Computed values

| formula | space group | method | unit-cell edge length a [Å] | b [Å] | c [Å] |
|---|---|---|---|---|---|
| calcium indium tin telluride (CaIn$_{2}$SnTe$_{4}$) | P2/m | r2SCAN | 7.726 | 4.434 | 7.808 |